We ran r2SCAN+rVV10 on the V_Se^{0} defect in Ca3LaAsTe2Se (space group R3m) and found that its vacancy-induced Δμ_tot is 0.00 μB.

When NaLa4Pd15 (space group R-3m) is calculated with r²SCAN (remark: the magnetic order is undecided), the largest atomic magnetic moment is 0.30 μB, the magnetisation μ0M is 0.02 T, the magnitude of the spin polarization at the Fermi level is 18 % and the energy advantage of parallel spin alignment over the best alternative arrangement is 0.0 meV per magnetic atom.

When eta-Ta2N3 (space group Pnma) is calculated with r²SCAN, the mean atomic volume is 9.9 A^3/atom.

We ran r²SCAN on the MgHf3N4 (10-10) surface (space group P6_3/mmc) and found that its work function Φ is 2.91 eV.

When ordered Hg0.5Cd0.5Te0.75Se0.25 (space group Pmm2) is calculated with r2SCAN+rVV10, the bulk modulus B0 is 45 GPa.

We ran r²SCAN on ZrGaAlGe (space group I-4m2) and found that its modulus of rigidity is 60 GPa and its E-modulus is 152 GPa.

We ran RPBE on the (111) surface of C15 ZrZn2 (space group Fd-3m) and found that its DFT-RPBE adsorption energy E_ads of N is -1.60 eV.

When the Li4Sc3Zr7Ir8Cu3Sn6Sb4 (012) surface (space group Pm) is calculated with r²SCAN, the surface formation energy is 1.73 J/m².

When the (001) surface of YZrF7 (space group P21) is calculated with r²SCAN, the CO adsorption energy with the functional used in this calculation is -0.32 eV.

We ran r2SCAN0 on Ba7Ca16HgBr48 (space group Cm) and found that its calculated VBM–CBM gap is 4.33 eV.

We ran r²SCAN on Na5Ta12N20 (space group C2/m) and found that its bulk modulus B0 is 175 GPa.

We ran r²SCAN on Ru2AlGe2 (space group I4/mmm) and found that its bulk modulus B0 is 190 GPa.

We ran r²SCAN on pyrochlore gadolinium ruthenate and found that its formation energy from the elements is -2.40 eV atom⁻¹.

We ran r2SCAN+rVV10 on Rb2Ge2Se5 (space group R3) and found that its mean atomic volume is 34.6 A^3/atom.

When Fe5Rh2Pd3 (space group C2/m) is calculated with r²SCAN, the formation energy from the elements is -0.14 eV atom⁻¹.

When HfCoCuSn (space group F-43m) is calculated with r²SCAN, the total magnetic moment per atom is 0.00 Bohr magnetons per atom.

We ran HSE06 with spin-orbit coupling on Ge7As5 (space group C2/m) and found that its Rashba contribution to the spin texture at the conduction band edge (HSE06) is 0.00 %, its valley splitting Δv of the valence band edge at the HSE06 level is 0.000 meV and its HSE06 lowest direct band gap minus fundamental band gap, both including spin–orbit coupling is 0.12 eV.

We ran r²SCAN on the RhIrP (001) surface (space group Pnma) and found that its work function Φ is 4.95 eV.

When magnesium hafnate (space group R-3) is calculated with HSE06+D3, the calculated VBM–CBM gap is 6.76 eV.

We ran r2SCAN+D4 on SbAsO4 (space group P2_1/m) and found that its theoretical density is 4.88 g/cm^3.

When the ordered TiGe0.5Si1.5 (130) surface (space group C2) is calculated with r²SCAN, the surface formation energy is 1.70 J/m².

We ran r²SCAN on the Pt2Nb7N6 (0001) surface (space group R3m) (slab: large) and found that its r²SCAN adsorption energy of F is 0.20 eV.

We ran r²SCAN on the (210) surface of Mn2C (space group Pnnm) and found that its surface formation energy is 2.08 J/m².

We ran r²SCAN on ZrPd16Au8Zn11Al12 (space group P-3m1) and found that its modulus of rigidity is 37 GPa and its E-modulus is 103 GPa.

We ran r²SCAN on RaHfO3 (space group Pm-3m) and found that its mean atomic volume is 15.0 A^3/atom.

When ordered Hg0.25Cd0.5Zn0.25O (space group P3m1) is calculated with HSE06, the calculated minimum direct band gap is 0.79 eV and the calculated band gap with SOC is 0.80 eV.

We ran r²SCAN on Na3Ga3WO6(AsO4)2 (space group P321) and found that its modulus of rigidity is 32 GPa and its E-modulus is 83 GPa.

When CaFe3Ga2 (space group P6/mmm) is calculated with a learned potential, on slabs that it relaxed and DFT didn't, the weighted surface energy ⟨γ⟩ from the Wulff construction (slabs optimised with an ML potential, not with DFT) is 1.61 J/m², the area fraction of the dominant facet family in the Wulff shape (MLIP-relaxed slabs, no DFT relaxation) is 31 %, the flatness of the Wulff construction from slabs optimized with a machine-learned interatomic potential and not with DFT is 1, the elongation of the equilibrium crystal shape from slabs relaxed with a machine-learned potential rather than DFT is 1.24 and the Wulff shape sphericity (MLIP-relaxed slabs, no DFT relaxation) is 0.97.

We ran r2SCAN+U on La2NiGeO6 (space group R-3) and found that its total magnetic moment per atom is 0.00 Bohr magnetons per atom.

We ran a learned potential, on a structure that the potential relaxed and DFT didn't on SnICl (space group Pca2_1) and found that its MLIP-relaxed volume (no DFT relaxation) is 31.60 A^3/atom, its formation energy from a machine-learning potential on its own relaxed structure without DFT relaxation is -0.845 eV atom⁻¹ and its MLIP energy above competing phases (MLIP-relaxed structure, no DFT relaxation) is 24 meV/atom.

We ran r²SCAN on the (105) surface of W5Si6 (space group I4/mmm) and found that its surface formation energy is 2.64 J/m².

When Pb8La4V5S22 (space group P-1) is calculated with HSE06, the calculated minimum direct band gap is 1.29 eV.